Simulation summary

HISS gives tin in place of silicon close to where SiO$_{2}$ meets the polar surfaces of the 4H polytype of SiC (1.2 Å into the amorphous SiO2 from interface 2, the C face, (000-1), of 4H-SiC against SiO2, at a site bonded to 1 C + 3 O) (remark: one site in one model; includes a wider rearrangement of the stack; its depth differs with its charge; the same calculation in HSE06 missed its lab check) a (0/-1) charge transition level above the VBM of 4H-SiC of 2.80 eV and a (-1/-2) charge transition level above the VBM of 4H-SiC of 3.28 eV.